DFT results

tetragonal Ru3ZnSi2 (ruthenium zinc silicide) in No. 123, under an applied pressure of 6 GPa by r²SCAN => electronic density of states near the Fermi level (within about 0.2 eV) 0.583 states/eV per atom
tetragonal Pt-Rh-Ni-Al compound PtRhNiAl3 in No. 99, +2.4% uniaxial strain parallel to [110] by HISS+SOC => electronic density of states near the Fermi level (within about 0.2 eV) 0.237 states/eV per atom, elastic strain energy 5.612 meV per atom, σ_uniaxial (tensile > 0) 5.513 GPa